Crystal & Symmetry & Case & Theory & Remark & Result \\
\hline
the first intermediate in the aqueous cleavage of the Si-N bond of Si(NHSiH3)2F-NHSiH3 (a cluster model of silicon nitride) by water (helped by acetic acid) & - & 3 further explicit waters, etchant at 1 mol/L, associative path; at this point: adduct & ωB97M-V/SMD//B3LYP-D4 & - & Wiberg bond order (WBO) of the silicon–nitrogen bond to the leaving group 0.72; IAO partial charge of the central Si 1.77 e; IAO charge on the leaving N -1.16 e; Wiberg bond index of the newly formed Si–O bond 0.39 \\
α-quartz SiO$_2$ & - & substitutional Al on the Si site neighboring substitutional S on the O site ($\mathrm{Al_{Si}}$–$\mathrm{S_{O}}$), charge +2, spin 1/2, about C1 symmetry, nucleus: O with 2 Si at 1.59 to 1.64 Å, 3.05 Å from the atom with the most spin & hybrid DFT (HSE06) & - & oxygen-17 hyperfine interaction tensor eigenvalue closest to zero -5.50 MHz; ¹⁷O principal hyperfine coupling constant (middle by magnitude) -5.60 MHz; principal component of A(¹⁷O) with the largest absolute value -11.5 MHz; core spin-polarisation contribution to A$_{iso}$(¹⁷O) 1.25 MHz \\
F/W(110) at a coverage of 1.2 atoms/nm² & - & recoil ejection of WF from the surface, kick along the outward normal to the group WF as a whole with ligands that it shared with its neighbours, which has 10 W-W and 1 F-W bonds to the surface and whose W lies 1.62 Å below the highest atom, 0.85 nm² cell at 0 K, one trajectory after a recoil of 11.43 eV & r2SCAN molecular dynamics & - & normal component of the WF kinetic energy after 16.26 fs 10.27 eV; normal component of the WF kinetic energy after 33.6 fs 8.70 eV; normal component of the WF kinetic energy after 51.79 fs 6.98 eV; normal component of the WF kinetic energy after 72.48 fs 4.96 eV; normal component of the WF kinetic energy after 98.46 fs 3.24 eV; normal component of the WF kinetic energy after 131.09 fs 1.87 eV \\
rutile TiO2 & P42/mnm & Re on Ti's site, net spin 0 μB at charge +3 and 1 μB at charge +2 & HISS & depends on the cell's size; such values missed their lab check & classical (Franck-Condon) emission energy for radiative electron capture at charge +3 0.99 eV; vertical photoionisation energy for electron release from charge state +2 3.17 eV \\
GaSe-type In$_2$SeTe homobilayer with Te-terminated inner faces, Se-terminated outer faces and In pairs mid-layer, sliding from the AbbA BccB to the AbbA CaaC stacking & - & sites lettered from the bottom, anions in capitals & DFT (LDA) & not checked against measurements; the LDA lacks long-range dispersion & interlayer BE 11.01 meV Å⁻² \\
Si on Ga's site with added H near the interface of Al2O3 on GaN(0001) & - & 6.1 Å into the GaN from interface 1, the Ga face, (0001), of GaN against Al2O3 & hybrid DFT (HSE06) & one site in one model; not checked against measurements & E$_{bind}$(H) (isolated-atom reference, exothermic positive, E$_F$ = E$_{CBM}$ of GaN) 1.10 eV \\
the aqueous cleavage of the Si-Si bond of Si(SiH3)F2-SiH3 (a cluster model of silicon) by OH⁻ & - & 2 further explicit waters, etchant at 1 mol/L, an alternative to the lowest path found, associative path & DLPNO-CCSD(T)/CBS//B3LYP-D4 plus ωB97M-V/SMD solvation & this method missed its lab check; rough, as a constrained structure stands in for a saddle & free energy of activation ΔG$_{act}$ (25 °C, max. rise from reactants or any prior minimum) 39.9 kJ/mol \\
α-AlF$_3$(01$\bar{1}$2) (CN = 5 site) & - & ligand transfer F* + Al(CH3)3 → CH3* + AlF(CH3)2, which hands CH3 to a top Al atom (originally bonded to 5 F; already with 2 CH3 in place of as many F), 1.92 nm² cell & r2SCAN+rVV10 & the reference surface relaxed to a lower form; the saddle covers only part of the step & interatomic C-Al distance in the activated complex (bond made by the reaction) 2.38 Å; interatomic Al-F distance in the activated complex (bond made by the reaction) 1.86 Å; Al-C separation at the saddle point (bond broken in the reaction) 2.08 Å; F-Al separation at the saddle point (bond broken in the reaction) 1.76 Å; ν$_{imag}$ of the transition state (lower bound) 175 cm⁻¹ \\
amorphous In-Ga oxide (In:Ga = 1:5) & - & O atom (bonded to 3 Ga at 1.83 to 2.17 Å), defect-free, quenched sample 4 & DFT (r2SCAN) & such values missed their lab check; a learned potential made the glass & ¹⁷O quadrupolar coupling constant C_Q 4.77 MHz; EFG asymmetry parameter η 0.82 \\
Ru(tmm)(CO)2 adsorbed on Al/Ru-terminated RuAl(110) & - & tmm: trimethylenemethane & rev-vdW-DF2 & - & shortest adsorbate-to-substrate Ru–Al bond distance 2.51 Å; shortest bond between an Ru atom of the adsorbate and an Ru atom of the surface 2.74 Å; shortest adsorbate-to-substrate C–Ru bond distance 2.08 Å; shortest adsorbate-to-substrate C–Al bond distance 2.30 Å; shortest adsorbate-to-substrate O–Ru bond distance 2.31 Å; maximum Ru–C bond distance in the adsorbate 2.09 Å \\
diamond-cubic Ge & Fd-3m & Ga on Ge's site next to a vacancy of Ge, at the measured lattice, charge 0, spin 1/2, about Cs symmetry, nucleus: Ge with 4 Ge at 2.45 to 2.48 Å, 5.91 Å from the atom with the most spin, mean of 2 alike & hybrid DFT (HSE06) & sensitive to the k-mesh; rough, as it's sensitive to the k-mesh; the isotropic part lacks core polarization & a$_{iso}$(⁷³Ge) -17.2 MHz; anisotropic ⁷³Ge hyperfine coupling constant b (A∥ = a + 2b) -1.49 MHz \\
one excess Fe atom in organosilicate low-k dielectric (SiCOH) with 1/4 of bridges as CH$_2$ & - & charge +1, Fermi level at mid-gap, mean over cells' lowest sites & HSE06 on r2SCAN geometries & not checked against measurements; the glass is a bond-switching model & insertion energy relative to an isolated Fe atom -0.93 eV \\
initially bare ZrN(100), after replacing 4.8 N per nm² by 2 O each & - & 0.84 nm² cell & r2SCAN+rVV10 & a rebuilt layer, which a real surface needn't reach; from a provisional projection & mean ICOHP per O-Zr bond, added O with 2 Zr neighbors -6.36 eV; ICOBI bond index of the O–Zr bonds, averaged over added O with Zr coordination number 2 0.92 \\
amorphous In-Zn mixed oxide with a molar In-to-Zn ratio of 1:1 & - & O atom (neighbours In at 2.07 Å (which has 5 O), In at 2.21 Å (6 O), In at 2.26 Å (6 O), In at 2.51 Å (5 O); 2.67 Å from the defect) at an O vacancy (charge 0; the missing O was bonded to 4 In; nearest metals In at 1.4 Å, In at 2.0 Å, In at 2.4 Å, In at 2.5 Å and Zn at 3.3 Å) & DFT (r2SCAN) & not checked against measurements; a learned potential made the glass; with the core hole its sign may differ & O 1s binding energy shift in the initial-state approximation, relative to the O mean in the pristine film -0.08 eV; initial-state chemical shift of the O 1s XPS binding energy from the same atom's defect-free value 0.35 eV \\
wurtzite AlN & P6$_3$mc & substitutional Si on the Al site neighboring the Al vacancy ($\mathrm{Si_{Al}}$–$\mathrm{V_{Al}}$), charge +1, spin 3/2, about C1 symmetry, nucleus: Al with 4 N at 1.87 to 1.89 Å, 1.87 Å from the atom with the most spin & DD-PBE0 on HSE06 geometries & the ground state is unsure & Voronoi spin population of the atom 0.002 electrons \\
amorphous-phase As$_2$Se$_3$ & - & reaction As-As + HCl → As-Cl + H-As of one molecule with one As-As bond, lowest found in a search over such bonds & r2SCAN+rVV10 & this method missed its lab check on reaction energies; a learned potential made the glass & product-state energy with the free molecule plus empty glass as the zero of energy (negative = more stable) -0.10 eV \\
aqueous-phase reaction Ga(OH)$_2$(H$_2$O)-OGa(OH)$_2$(H$_2$O) + H2C2O4 breaking the Ga-O bond (cluster model of Ga$_2$O$_3$) & - & 3 further explicit waters, etchant at 1 mol/L, a path on which the metal first binds the new group & ωB97M-V/SMD//B3LYP-D4 & this method missed its lab check; no saddle was found, so a constrained structure stands in for it; includes the metal's uptake of water; the metal may hold too few waters; forms with a further bridge, which can be much lower, were left out & ΔG$_{TS2}$ relative to the free reactants (Ga-O bond forming, T = 25 °C) -35.7 kJ/mol \\
HfZrO$_4$ & Pc & substitutional C on the O site neighboring substitutional Sc on the Hf site ($\mathrm{C_{O}}$–$\mathrm{Sc_{Hf}}$), polar orthorhombic phase, Hf and Zr in alternate (001) planes, charge +2, spin 1/2, on the O site with 1 Hf and 2 Zr at a mean 2.11 Å, about C1 symmetry, nucleus: Hf with 7 O at 2.02 to 2.30 Å and 1 C at 2.66 Å, 2.66 Å from the atom with the most spin & DD-PBE0 on HSE06 geometries & - & Voronoi spin population of the atom 0.000 electrons \\
GaAs & F-43m & Te on As's site at the Ga core of the Frank partial of vacancy type, Burgers vector 1/3⟨111⟩, line along ⟨110⟩, fault plane (111), lowest core structure found, one defect per 16.0 Å of line & DFT (r2SCAN) & this method missed its lab check in Si; includes the potential of a charged line, which depends on the cell & binding energy to the dislocation (positive = attractive) at a Fermi level 0.09 eV above the VBM 0.40 eV; binding energy to the dislocation (positive = attractive) at a Fermi level 0.85 eV above the VBM 0.40 eV \\
reaction Ir(MeCp)(chd)(g) + 9/4 N2H4(g) → Ir(s) + C6H6(g) + 9/2 HCN(g) + 15/4 H2(g) + 3/2 CH4(g) & - & chd: 1,3-cyclohexadiene & RPBE//rev-vdW-DF2 & this method missed its lab check, putting depositions too far uphill & reaction energy (electronic) 1.85 eV; reaction free energy at 200 °C with each gas at 1 bar -4.60 eV; reaction free energy at 300 °C with each gas at 1 bar -5.68 eV; reaction free energy at 400 °C with each gas at 1 bar -6.77 eV \\
monoclinic HfO$_2$ & P2$_1$/c & substitutional S on the O site neighboring interstitial F ($\mathrm{S_{O}}$–$\mathrm{F_{i}}$), in its lowest form at each charge & DFT (r2SCAN) & not checked against measurements & V$_{rel}$ (q = +1, E$_F$ = VBM) 16.3 Å³; V$_{rel}$ (q = +1, E$_F$ = CBM) 17.2 Å³; rate of change of the formation energy with equibiaxial tensile strain in (001), charge +1, Fermi level at the top of the valence band -104 meV/%; dE_f/dε (uniaxial stress ∥ [100], tensile ε > 0, q = +1, E$_F$ = E$_{VBM}$) -82 meV/% \\
the reaction HBr* → Br* + H* on Mo/Si-terminated tetragonal MoSi2(110) & - & - & optB88-vdW//rev-vdW-DF2 & not checked against measurements & energy of reaction with all species adsorbed separately -1.30 eV \\
3.7 I/nm² adsorbed on the initially bare 4H-SiC (11$\bar{2}$0) surface & - & 1.07 nm² cell & r2SCAN+rVV10 & this method missed its lab check on level shifts & change in the vacuum level from the unmodified surface, with potentials aligned deep in the slab -0.23 eV \\
double-layer WSi$_2$N$_4$ with no interlayer rotation and AbBcBbA BcCaCcB stacking order & - & at +4% biaxial strain, sites lettered from the bottom, anions in capitals & rev-vdW-DF2 with spin-orbit coupling & not checked against measurements & change in average atomic-site electrostatic potential from the bottom layer to the top layer 213.1 mV \\